Computed values

compound & space group & system & method & remark & result \\
\hline
BaSrLaTaO$_{6}$ & Cm, No. 8 & +1.5% [001] uniaxial strain & HSE & - & calculated smallest direct gap 5.337 eV; energy relative to the unstrained cell 1.796 meV/atom; uniaxial stress, positive in tension 2.595 GPa \\
CoRh$_{6}$Au & P4/mmm, No. 123 & - & PET-OMat-S (machine-learned potential) & not the ground state & volume 14.2 Å³/atom \\
Y$_{3}$CoZn$_{2}$ & P4/mmm, No. 123 & - & DFT-LDA & - & magnetic moment 0.06 μB/atom \\
Li2GeTe3 & Cm & Cm order & HSE & - & electron effective mass 0.20 m_e \\
RbNiO6I & P312 & at 6 GPa & GGA-PBEsol & doubtful: two programs disagree under PBEsol & electron effective mass 2.36 m_e \\
Cu$_{2}$CdTiTe$_{4}$ & I$\bar{4}$2m, No. 121 & - & PET-OMat-S (machine-learned potential) & - & formation energy -0.31 eV/atom \\
Ag$_{3}$HfRh$_{8}$ & P3m1, No. 156 & - & HSE & - & formation energy -0.10 eV/atom \\
NaPuCO5 & P63/mmc & - & r²SCAN & - & volume 12.7 Å³/atom \\
tetragonal zircon BiVO$_{4}$ & I4$_{1}$/amd, No. 141 & +2.25% [001] uniaxial strain & GGA-PBEsol & - & energy relative to the unstrained cell 4.545 meV/atom; uniaxial stress, positive in tension 4.510 GPa \\
perovskite YCrO$_{3}$ & - & - & GGA-PBEsol & not the ground state & volume 10.7 Å³/atom \\
Ga$_{5}$Al$_{3}$Se$_{5}$S$_{3}$ & P3m1, No. 156 & +1.5% [1$\bar{1}$00] uniaxial strain, lateral dimensions fixed & DFT-LDA & - & calculated band gap 1.08 eV \\
Ru$_{2}$MoAl$_{7}$Co & Cm, No. 8 & - & vdW-DF2 & - & density of states within about 0.4 eV of the Fermi level 0.528 states/eV per atom; spin polarisation near the Fermi level -30.87 %; largest spin moment on one atom 1.173 μB \\
In$_{2}$Ga$_{2}$AlSb$_{5}$ & C222$_{1}$, No. 20 & - & SCAN0 & - & calculated smallest direct gap 1.179 eV \\
Ag$_{3}$CuRu$_{2}$ & Amm2, No. 38 & under biaxial strain of -0.75% in the (001) plane & r²SCAN & - & longest distance from Ru to its first shell of neighbours 2.973 Å; strain normal to the (001) plane 0.731 % \\
Zr$_{2}$Ti$_{2}$Zn & Cmmm, No. 65 & with the lattice vectors of Zr$_{2}$Ti$_{2}$Ag & HSE & - & calculated band gap 0.00 eV \\
CrBiTe2 & R-3m & - & r2SCAN+rVV10 & doubtful: it includes the strain energy of another functional's geometry & formation energy -0.24 eV/atom \\